Simulation summary

Crystal, Symmetry, System, Theory, Remark, Result
the bcc Mo(110) / 55.2 O atoms per nm² / bcc Mo(110) junction, -, "listed from the bottom up, close-packed rows parallel", PBEsol, the same calculation in r2SCAN missed its lab check; an idealized interface; the parted faces rebuild; a lower structure may exist, W_sep at the weakest cut 1.10 J/m²
gaseous ZrH2, -, name: zirconium dihydride, ωB97M-V//ωB97X-D3(BJ), -, "proportion of Zr 5s character in the extra electron's orbital in the optimised anion structure 51 %; proportion of Zr 4d character in the extra electron's orbital in the optimised anion structure 36 %; residual weight of the relaxed anion's extra-electron orbital after projecting out the occupied free-atom shells 12 %; r_rms (added-electron orbital, anion at its optimized geometry) 2.5 angstrom"
supported Ta_6 cluster on bare MgO(100), -, "lowest form found, unreacted with the surface", rev-vdW-DF2, the same calculation in r2SCAN+rVV10 missed its lab check; the program warned about an electronic state, ΔE for detaching one adatom to infinite separation on the surface 4.39 eV
the gas-phase dissociative ionization e⁻ + CF2ClCF2Cl → CF2ClCFCl⁺ + F + 2 e⁻, -, "parent molecule: 1,2-dichlorotetrafluoroethane", B2GP-PLYP-D3(BJ)//ωB97X-D3(BJ), this method's mean absolute error is over its lab check's limit, "Eth (thermochemical, 0 K) 13.51 eV"
a-In–Ga–Zn–O with cation ratio In:Ga:Zn = 1:3:2, -, "O atom (bonded to 2 Ga and 1 Zn; 2.07 Å from the defect) at interstitial H (charge +1; as a hydroxyl; nearest metals Ga at 2.3 Å, Zn at 2.4 Å, Zn at 2.7 Å, Zn at 2.7 Å and Ga at 3.2 Å)", r2SCAN, such values missed their lab check; a learned potential made the glass, C_Q (e²qQ/h) of ¹⁷O 5.34 MHz; quadrupolar asymmetry parameter ηQ 0.70
O vacancy with added H near the interface of Al2O3 on GaN(0001), -, "0.8 Å into the amorphous Al2O3 from interface 1, the Ga face, (0001), of GaN against Al2O3", HSE06, one site in one model; a lower structure may be missing; not checked against measurements, "H binding energy Eb (free-atom reference, positive if bound, EF at GaN midgap) 2.89 eV"
Nb(110) whose terrace holds 4.9 Cl atoms per nm², -, "etch step *NbCl2 + *Cl → NbCl3(g) (the Nb is an adatom, and takes Cl from the terrace), 1.23 nm² cell", transition-state theory on RPBE//r2SCAN+rVV10, not checked against measurements; the products lie above the transition state; the saddle may be that of another motion, log10(k [s⁻¹]) of the activated step at 25 °C 4.7; log10(k [s⁻¹]) of the activated step at 250 °C 8.2; log10(k [s⁻¹]) of the activated step at 600 °C 10.0
HfO4Zr, "Pc, monoclinic", "Vac_O center, polar orthorhombic phase, Hf and Zr in alternate (001) planes, charge -1, spin 1/2, on the O site with 2 Hf and 2 Zr at a mean 2.19 Å, about C1 symmetry, nucleus: Hf with 6 O at 2.04 to 2.23 Å, 3.39 Å from the atom with the most spin", PBEsol on HSE06 geometries, hardly checked against measurements for such a metal; the isotropic part lacks core polarization, ¹⁷⁷Hf isotropic hyperfine parameter a_iso 45.1 MHz; ¹⁷⁷Hf dipolar HFC A_dip (A∥ = A_iso + 2A_dip) 4.13 MHz
gas-phase reaction InMe2Br → InMe2 + Br, -, -, a collision-limit estimate on r2SCAN-D4//PBE0-D3(BJ), not checked against measurements, upper-limit estimate of log10(k∞ / s⁻¹) at T = 200 °C -23.7; upper-limit estimate of log10(k∞ / s⁻¹) at T = 300 °C -16.6; upper-limit estimate of log10(k∞ / s⁻¹) at T = 400 °C -11.7
β-N4Si3, -, "H_i–C_Si center, net spin 1 μB at charge -2 and 0 μB at charge -3, in a metastable form at charge -3", r2SCAN, it has rearranged away from the named sites; one charge is never the lowest (negative U); such values missed their lab check, "E_rel (q = -2, from the q = -3 geometry) 1.73 eV; Huang–Rhys factor on the q = -2 potential energy surface, starting from the q = -3 structure 32; effective phonon energy ħΩ in charge state -2, along the -2/-3 configuration coordinate 49 meV; E_rel (q = -3, from the q = -2 geometry) 1.81 eV; Huang–Rhys factor on the q = -3 potential energy surface, starting from the q = -2 structure 23; effective phonon energy ħΩ in charge state -3, along the -2/-3 configuration coordinate 76 meV"
a-SiO2 slab with 4.1 surface OH per nm², -, "benzotriazole adsorbed, 1.45 nm² cell, gas at 10 Pa", transition-state theory on ωB97M-V//r2SCAN+rVV10, not checked against measurements; one patch of a glass that a learned potential made; the slab has a lower form, "log10 θeq of the intact molecule at 250 °C, neglecting reactions -1.6"
a-In-Zn-O (In:Zn = 1:1) containing an H_i defect, -, mean over 5 sites with 2 Zn around the site, HSE06, a learned potential made the glass; not checked against measurements; in r2SCAN it would probably ionise first at some sites; a larger cell would probably lower r2SCAN's barrier at some sites, "smallest activation energy for an elementary H jump between metal cations, charge state -1 0.48 eV"
gaseous ZrEt, -, name: ethylzirconium, binary-encounter-Bethe (BEB) theory on Hartree-Fock orbitals with an ωB97M-V threshold, not checked against measurements; Hartree-Fock's electronic state may differ from DFT's; a ground state's spin is unsure, 8 eV total electron ionisation (EI) cross-section 1.06 Å²; 10 eV total electron ionisation (EI) cross-section 2.31 Å²; 12 eV total electron ionisation (EI) cross-section 3.58 Å²; 15 eV total electron ionisation (EI) cross-section 5.20 Å²; 20 eV total electron ionisation (EI) cross-section 7.68 Å²; 30 eV total electron ionisation (EI) cross-section 10.5 Å²
Cl substituting for Sc at the coincidence interface of Al3Sc(111) with Ru(0001), -, "substituting on the most compressed Sc site, one solute atom per 0.87 nm², matched at 3:13 surface cells, rotated by 16.1°, Ru strained by 2.7% and 2.7%", r2SCAN, "not checked against measurements; an idealized interface, with no sites tried inside the Ru", energy of the segregated solute minus that of the solute on a substitutional site in bulk Al3Sc -0.42 eV
SnS-structured SnS in the monolayer limit, -, "at -2% strain along the armchair axis with the other axis held, relaxed from a polar start", PBEsol, not checked against measurements; it has no polar well, calculated bandgap energy 1.2 eV
the reaction Mo(Cp)* → Mo* + (Cp)* on Mo/N-terminated β-Mo2N(001), -, -, optB88-vdW//rev-vdW-DF2, this method puts whole depositions too far uphill, reaction energy for separately adsorbed reactants and products 0.88 eV
"Na interstitial defect in hydrogenated amorphous silicon nitride with excess Si (SiN:H, 13 at.% H)", -, "charge +1, mean over cells", PBEsol on r2SCAN geometries, not checked against measurements; the glass is a bond-switching model; a lower path may be missing, "migration energy barrier to a distance of 10 Å, referenced to the lowest site 2.15 eV"
pristine monoclinic HfO2(-111), -, "one impact of a neutral 15 eV Ar atom, incident along the normal, aimed at a point 0.1 Å from the highest atom, which is O, on a line that passes 0.10 Å from O at the top and 1.82 Å from Hf 0.9 Å below the top, slab at 0 K", r2SCAN molecular dynamics, "not checked against measurements; one trajectory, not a mean", "number of the slab's bonds left broken (between the atoms that remain, after relaxing) 2; number of new bonds in the slab (between the atoms that remain, after relaxing) 4"
gas-phase dissociative electron attachment e⁻ + Zn(OH)(iPr-amd) → Zn(iPr-amd) + OH⁻, -, "iPr-amd: N,N'-diisopropylacetamidinato", PBE0-D3(BJ)//ωB97X-D3(BJ), not checked against measurements, "Eth (thermochemical, 0 K) 2.56 eV"
isolated slab with 5 metal-atom layers built from bulk P21/c ZrO2 in the (111) orientation, -, "at -1.5% biaxial strain, bare", r2SCAN+rVV10, not checked against measurements; the k-mesh can miss a band edge, mean ionization potential (IP) of the top and bottom surfaces 7.21 eV; electron affinity averaged over both surfaces 2.96 eV; calculated bandgap energy (counting any surface states) 4.2 eV
"the aqueous conversion of [Cu(CH4N2S)(H2O)5]²⁺ (octahedral, doublet, ligand bound by 1 S) to [Cu(CH4N2S)(H2O)4]²⁺ (square pyramidal, doublet, ligand bound by 1 S)", -, "balanced by liquid water; ligand, in any protonation state: thiourea", PBE0-D3(BJ)/SMD//B3LYP-D4 with no outer waters, not checked against measurements; a structure keeps a stray imaginary mode, standard free energy change ΔG° at 25 °C -4.8 kJ mol⁻¹
"P42/nmc HfO2 containing 6.25 cation% Gd, 6.25 cation% Sc and compensating vacancies on 3.12% of O sites", -, "stress-free, one quasi-random Hf28Gd2Sc2O62 cell", r2SCAN, "not checked against measurements; the tetragonal cell is distorted, and is tetragonal only on average", short lattice constant of the pseudocubic cell 5.107 angstrom; median of the three pseudocubic lattice parameters 5.111 angstrom; longest pseudocubic lattice parameter 5.145 angstrom
GaN, -, "Cu_Ga center, charge -1, 1 unpaired electron, no free-carrier scattering, 1e20 defects/cm³, averaged over directions", PBEsol (partly with r2SCAN force constants) + T-matrix and Boltzmann transport, the same calculation in r2SCAN missed its lab check on dopants that give free carriers; the defect's scattering is probably a little low; leaves out scattering by the defect's spin or reorientation; sensitive to a small gap between the defect's levels, phonon thermal conductivity at 200 K 74.6 W m-1 K-1; phonon thermal conductivity at 400 K 54.2 W m-1 K-1; phonon thermal conductivity at 600 K 42.4 W m-1 K-1
atomic H adsorbed on Al/Ni-terminated NiAl(110) precovered with 8.5 CH3 per nm², -, 0.94 nm² cell, rev-vdW-DF2, -, adsorbate net charge from Bader charge analysis -0.41 e; work-function difference between the surface with and without the adsorbate 0.03 eV; highest harmonic wavenumber of the adsorbate 1317 1/cm
B82-AlZr2, "P63/mmc, hexagonal", r2SCAN structure, PBEsol, -, "ρ₀λ product along a (constant mean free path approximation) 14.7 ×10⁻¹⁶ Ω m²; ρ₀λ product along c (constant mean free path approximation) 9.42 ×10⁻¹⁶ Ω m²; ρλ product (constant mean free path, from the direction-averaged conductivity) 12.4 ×10⁻¹⁶ Ω m²"
amorphous In-Ga oxide (In:Ga = 2:1), -, "O atom (bonded to 3 In and 1 Ga at 2.11 to 2.23 Å), defect-free, quenched sample 1", LAK on r2SCAN geometries, such values missed their lab check; a learned potential made the glass, C_Q (e²qQ/h) of ¹⁷O 1.59 MHz
AlAs, "F-43m, cubic", "(111) CTB, a rotation twin, under 2% compressive biaxial strain in the plane", HSE06 on r2SCAN geometries, -, "electron potential energy discontinuity at the fault, positive if higher on the cation-face side 0.018 eV"
aqueous Si(OH)F2-H + F⁻ reaction (Si–H scission), -, "3 further explicit waters, etchant at 1 mol/L, associative path", PBE0-D3(BJ)/SMD//B3LYP-D4, "this method missed its lab check; no saddle was found, so a constrained structure stands in for it", Gibbs free energy change at 25 °C from the separated reactants to transition state 1 (Si-F bond-forming step) 19.1 kJ mol⁻¹
zinc-blende GaAs, F-43m, "vacancy of As, net spin 0 μB at charge +1 and 1 μB at charge 0", HSE06, one charge is never the lowest (negative U), "generalized coordinate change ΔQ, charge states +1/0 5.50 amu^½ Å; largest shift in atomic position between the relaxed +1 and 0 charge states 0.60 angstrom"
clean AlN(10-10) slab, -, "Cl atom (in ClH2Si; bonded to Si, and to Al of the surface) of reacted SiH2Cl2 (split into ClH2Si (on Al and N) and Cl (on Al)), coverage 1.08 per nm²", PBEsol ΔSCF on r2SCAN+rVV10 geometries, not checked against measurements; other products may be lower, ΔBE(Cl 2p3/2) vs. Cl bonded to Si in SiH2Cl2(g) -1.46 eV
Cu in place of one Si atom 1.6 Å below the Ni/Si-terminated NiSi(010) surface, -, axes b < a < c, rev-vdW-DF2, -, Cu z-coordinate relative to the top atoms of the clean slab (positive towards vacuum) -1.54 angstrom; displacement Δr of Cu from its nominal lattice site 0.32 angstrom; Cu–Si NN distance 2.35 angstrom; Cu–Ni NN distance 2.37 angstrom; partial charge on Cu from Bader analysis -0.01 e; largest shift in a host atom's position 0.65 angstrom
CCHCHCC* → CHCHC* + C2* on Ru(10-15), -, -, rev-vdW-DF2, not checked against measurements, reaction energy for separately adsorbed reactants and products -0.22 eV